Simulation summary

Within r²SCAN+rVV10, a cobalt(0001) coating on bixbyite-type indium oxide (110) (remark: this method failed a lab check: a work of adhesion's change between two substrates) is found to have a work of separation (WoS) of 2.00 J/m², a work of adhesion (capped at twice the metal surface energy) of 2.00 J/m² and a wetting angle of 102 °.